Within PET-MAD-S 1.6 (machine-learned potential), CuLa<sub>3</sub> (space group Pnma, No. 62) (+0.75% (001) biaxial strain) is found to have an E<sub>strained</sub> − E<sub>unstrained</sub> of 0.475 meV/atom and an average in-plane normal stress (+ tensile, − compressive) of 0.339 GPa.

Within PET-OMat-S (machine-learned potential), ordered Hf<sub>2</sub>In<sub>0.5</sub>Ga<sub>0.5</sub> (space group Cmmm, No. 65) (uniaxially strained by +2.4% along [010], zero transverse strain) is found to have an E<sub>strained</sub> − E<sub>unstrained</sub> of 4.715 meV/atom and a uniaxial stress (+ tensile, − compressive) of 2.902 GPa.

Mg<sub>4</sub>Ge<sub>3</sub>Se<sub>5</sub>Te<sub>2</sub> (space group R3m, No. 160) (-2% (0001) biaxial strain) was studied in MACE-MPA-0 (machine-learned potential), where its E<sub>strained</sub> − E<sub>unstrained</sub> equals 5.784 meV/atom and its average in-plane normal stress (+ tensile, − compressive) equals -2.008 GPa.

CuNbO3 (space group C2/m) (+1% uniaxial strain along [001]) was studied in DFT (r2SCAN), where its E<sub>strained</sub> − E<sub>unstrained</sub> equals 0.206 meV/atom and its uniaxial stress (+ tensile, − compressive) equals 0.802 GPa.

Within DFT (PBEsol), InCrTe<sub>4</sub> (space group P2/m, No. 10) (uniaxially strained by -3% along [010]) (remark: doubtful) is found to have an E<sub>strained</sub> − E<sub>unstrained</sub> of 3.310 meV/atom.

Within MS0, Cd<sub>3</sub>SnSTe<sub>3</sub> (space group P3m1, No. 156) (-1.6% (11-20) biaxial strain) is found to have an E<sub>strained</sub> − E<sub>unstrained</sub> of 2.905 meV/atom and an average in-plane normal stress (+ tensile, − compressive) of -0.831 GPa.

HgZnCd<sub>4</sub>Se<sub>5</sub>Te (space group Cm, No. 8) (uniaxially strained by +3% along [001]) was studied in DFT (r2SCAN), where its E<sub>strained</sub> − E<sub>unstrained</sub> equals 3.187 meV/atom and its uniaxial stress (+ tensile, − compressive) equals 1.252 GPa.

rock-salt GaN (space group Fm-3m) (+0.75% biaxial strain in the (110) plane) was studied in r²SCAN+rVV10, where its E<sub>strained</sub> − E<sub>unstrained</sub> equals 1.875 meV/atom and its average in-plane normal stress (+ tensile, − compressive) equals 4.253 GPa.

Within r²SCAN+D3(BJ), C<sub>7</sub>H<sub>4</sub>Cl<sub>2</sub>O (space group P2<sub>1</sub>, No. 4) (-1.5% (001) biaxial strain) is found to have an E<sub>strained</sub> − E<sub>unstrained</sub> of 0.196 meV/atom and an average in-plane normal stress (+ tensile, − compressive) of -0.243 GPa.

ordered Ta<sub>0.5</sub>Nb<sub>0.5</sub>RuCu<sub>2</sub> (space group Pmm2, No. 25) (uniaxially strained by +2% along [001]) was studied in PET-OMAD-S (machine-learned potential), where its E<sub>strained</sub> − E<sub>unstrained</sub> equals 2.309 meV/atom and its uniaxial stress (+ tensile, − compressive) equals 2.688 GPa.

ordered In<sub>0.75</sub>Ga<sub>0.25</sub>As<sub>0.25</sub>Sb<sub>0.75</sub> (space group R3m, No. 160) (+1.6% (10-10) biaxial strain) was studied in DFT (r2SCAN), where its E<sub>strained</sub> − E<sub>unstrained</sub> equals 4.437 meV/atom and its average in-plane normal stress (+ tensile, − compressive) equals 1.436 GPa.

C<sub>16</sub>H<sub>24</sub>Cl<sub>2</sub>N<sub>2</sub>O<sub>4</sub> (space group P-1, No. 2) (+1% (001) biaxial strain) was studied in rVV10, where its E<sub>strained</sub> − E<sub>unstrained</sub> equals 0.125 meV/atom and its average in-plane normal stress (+ tensile, − compressive) equals 0.197 GPa.

Within PET-OMat-S (machine-learned potential), BaCu2P2 (space group I4/mmm) (+3.6% biaxial strain in the (100) plane, other dimensions held) is found to have an E<sub>strained</sub> − E<sub>unstrained</sub> of 22.13 meV/atom and an average in-plane normal stress (+ tensile, − compressive) of 4.758 GPa.

Within DFT (r2SCAN), Mg<sub>6</sub>GeO<sub>8</sub> (space group Fm-3m, No. 225) (+0.8% (001) biaxial strain) is found to have an E<sub>strained</sub> − E<sub>unstrained</sub> of 1.017 meV/atom and an average in-plane normal stress (+ tensile, − compressive) of 2.382 GPa.

Within SevenNet-l3i5 (machine-learned potential), Co<sub>6</sub>Ta<sub>7</sub> μ phase (+1% (0001) biaxial strain) is found to have an E<sub>strained</sub> − E<sub>unstrained</sub> of 2.696 meV/atom and an average in-plane normal stress (+ tensile, − compressive) of 2.962 GPa.

Cu<sub>6</sub>Pd<sub>2</sub>AuPt<sub>3</sub> (space group I4mm, No. 107) (+1.5% (100) biaxial strain) was studied in EAM (force field), where its E<sub>strained</sub> − E<sub>unstrained</sub> equals 2.183 meV/atom and its average in-plane normal stress (+ tensile, − compressive) equals 1.683 GPa.

Within Stillinger-Weber (force field), Cd2Hg2ZnSe3S2 (space group Cm) (+2% biaxial strain in the (100) plane, other dimensions held) is found to have an E<sub>strained</sub> − E<sub>unstrained</sub> of 8.843 meV/atom and an average in-plane normal stress (+ tensile, − compressive) of 2.672 GPa.

Sn5Pb4Si3 (space group P3m1) (-1.5% biaxial strain in the (11-20) plane) was studied in PET-OMat-S (machine-learned potential), where its E<sub>strained</sub> − E<sub>unstrained</sub> equals 3.258 meV/atom and its average in-plane normal stress (+ tensile, − compressive) equals -1.028 GPa.

Within PET-OMat-S (machine-learned potential), ordered In<sub>0.6</sub>Ga<sub>0.4</sub>As (space group C2, No. 5) (under biaxial strain of +2.4% in the (100) plane, other dimensions fixed) is found to have an E<sub>strained</sub> − E<sub>unstrained</sub> of 11.25 meV/atom and an average in-plane normal stress (+ tensile, − compressive) of 2.610 GPa.

Within DFT (r2SCAN), Li10SiP2Se12 (space group P42mc) (+1% uniaxial strain along [100]) is found to have an E<sub>strained</sub> − E<sub>unstrained</sub> of 0.181 meV/atom and a uniaxial stress (+ tensile, − compressive) of 0.259 GPa.

Within PET-MAD-S 1.6 (machine-learned potential), AlIrNbLi (space group P-42m, No. 111) (+0.8% (100) biaxial strain) is found to have an E<sub>strained</sub> − E<sub>unstrained</sub> of 0.806 meV/atom and an average in-plane normal stress (+ tensile, − compressive) of 1.136 GPa.

ordered Bi<sub>2</sub>S<sub>0.5</sub>Te<sub>2.5</sub> (space group Cm, No. 8) ([010], [001] shear strain component = +0.75%) was studied in GFN1-xTB (tight binding), where its E<sub>strained</sub> − E<sub>unstrained</sub> equals 0.143 meV/atom and its shear stress component equals 0.217 GPa.

ordered SnSe<sub>0.5</sub>Te<sub>0.5</sub> (space group Cm, No. 8) (uniaxially strained by +1% along [100]) was studied in rev-vdW-DF2, where its E<sub>strained</sub> − E<sub>unstrained</sub> equals 0.447 meV/atom and its uniaxial stress (+ tensile, − compressive) equals 0.499 GPa.

Within MACE-MPA-0 (machine-learned potential), Ti<sub>6</sub>C<sub>3</sub>S<sub>2</sub> (space group C2/m, No. 12) (-1% (100) biaxial strain) is found to have an E<sub>strained</sub> − E<sub>unstrained</sub> of 2.233 meV/atom and an average in-plane normal stress (+ tensile, − compressive) of -2.792 GPa.

Ga<sub>2</sub>Ni<sub>4</sub>FeMn (space group P4/mmm, No. 123) (uniaxially strained by +3% along [001], zero transverse strain) was studied in DFT (r2SCAN) (remark: doubtful), where its E<sub>strained</sub> − E<sub>unstrained</sub> equals 6.650 meV/atom.

Within MACE-MPA-0 (machine-learned potential), Al<sub>4</sub>Cu<sub>2</sub>AgIr (space group P3m1, No. 156) (uniaxially strained by +0.8% along [0001]) is found to have an E<sub>strained</sub> − E<sub>unstrained</sub> of 0.543 meV/atom and a uniaxial stress (+ tensile, − compressive) of 1.393 GPa.

Within EAM (force field), Ni<sub>2</sub>Mo<sub>2</sub>W (space group I4mm, No. 107) (uniaxially strained by -0.8% along [001]) (remark: doubtful: it relaxed to a cell whose proportions differ from the given one's by over 8%) is found to have an E<sub>strained</sub> − E<sub>unstrained</sub> of 0.496 meV/atom and a uniaxial stress (+ tensile, − compressive) of -1.411 GPa.

Within PBEsol+D3(BJ), chalcopyrite SnZnP<sub>2</sub> (space group I-42d, No. 122) (+2% (001) biaxial strain) is found to have an E<sub>strained</sub> − E<sub>unstrained</sub> of 5.728 meV/atom and an average in-plane normal stress (+ tensile, − compressive) of 2.096 GPa.

Within MACE-MPA-0 (machine-learned potential), NbGeC<sub>2</sub> (space group P3m1, No. 156) (under biaxial strain of +2% in the (0001) plane, other dimensions fixed) is found to have an E<sub>strained</sub> − E<sub>unstrained</sub> of 11.10 meV/atom and an average in-plane normal stress (+ tensile, − compressive) of 6.343 GPa.

Within DFT (r2SCAN), WGaInO<sub>6</sub> (space group P-31c, No. 163) (uniaxially strained by -1.5% along [0001]) is found to have an E<sub>strained</sub> − E<sub>unstrained</sub> of 1.459 meV/atom and a uniaxial stress (+ tensile, − compressive) of -2.487 GPa.

hexagonal HfB<sub>2</sub> (uniaxially strained by +2% along [0001]) was studied in CHGNet 0.3.0 (machine-learned potential), where its E<sub>strained</sub> − E<sub>unstrained</sub> equals 2.894 meV/atom and its uniaxial stress (+ tensile, − compressive) equals 4.642 GPa.

TaNb2Co2Al7 (space group Cm) (+1.5% uniaxial strain along [010], other dimensions held) was studied in PET-OMat-S (machine-learned potential), where its E<sub>strained</sub> − E<sub>unstrained</sub> equals 2.847 meV/atom and its uniaxial stress (+ tensile, − compressive) equals 3.950 GPa.